crystal; space group; functional; formation energy [eV per atom]
HfGeS; P4/nmm, no. 129; r2SCAN; -1.2